DFT results

| formula | space group | theory | result |
|---|---|---|---|
| Rb₂KMoO₄ | C2 | r²SCAN+U | effective electron mass in the b direction 0.75 m_e; electron effective mass in a direction tilted 2 degrees from the a axis 0.83 m_e; effective mass of electrons at an angle of 2° to the normal of the ab plane 1.4 m_e |
| IrGaGe | F4̄3m | r2SCAN | Bader volume averaged over Ir sites 22.3 Å³; Bader volume averaged over Ga sites 13.3 Å³; Bader volume averaged over Ge sites 15.7 Å³ |
| C₂₆H₂₄MnN₆O₂S₂ | P1̄ | r²SCAN+rVV10 | ΔE_f -0.10 eV/atom |
| CoRhGa₂ | P4/mmm | r2SCAN | K_0 192 GPa |
| VRh₂Ir | Amm2 | r2SCAN | unscreened intraband plasma energy 4.89 eV; lowest unscreened intraband plasma energy over electric-field directions 4.71 eV; ħω of the lowest plasmon 10.53 eV; solar-weighted absorptance of an optically thick sample 32 %; visible transmittance T_vis at a film thickness of 10 nm 5 %; width of the energy range where the principal components of Re ε differ in sign 0.00 eV |
| PbSn(AsO₄)₂ | C2/m | HSE06 | calculated electronic band gap 4.44 eV |
| Ca3TlN | Pm-3m | r2SCAN | cell volume per atom 23.8 A^3/atom |
| NbMnNiPt | Pmmm | r2SCAN | volume scaling exponent of the magnetic moment 1.37; modulus of hydrostatic compression 190 GPa |